AlGa3P3As in Pmm2, Pb_Al, on 1 of 4 sublattice sites by revTPSS (remark: doubtful: it includes the strain energy of another functional's geometry) → ΔE_sub 2.58 eV
TaIrSi in Pnma, Bi substitutional on Ir, 1 of 8 replaced by hybrid DFT (HSE06) → ΔE_sub 7.48 eV
AgHg2BSe4 in I-4, Ga substituting for Hg (site 1 of 2), 1 in 8 by DFT (r2SCAN) (remark: doubtful) → ΔE_sub -0.51 eV
Pd2Si in P31m, Cu_Pd (4-fold site), on 1 of 18 sublattice sites by DFT (r2SCAN) → ΔE_sub 0.88 eV
Ga3In3N5As in P3m1, P_N (site 2 of 5), on 1 of 20 sublattice sites by DFT-PBEsol → ΔE_sub 1.11 eV
Cu2YCa2 in P4/mbm, Mn_Cu, on 1 of 12 sublattice sites by DFT-PBEsol → ΔE_sub 1.44 eV
stannite ZnCu2GeS4 in I-42m, In_Zn, on 1 of 5 sublattice sites by DFT (LDA) (remark: doubtful: it includes the strain energy of another functional's geometry) → ΔE_sub 1.30 eV
Pt3Rh8 in C2/m, Au_Rh (site 1 of 4), on 1 of 24 sublattice sites by PET-OMat-S (machine-learned potential) → ΔE_sub 0.61 eV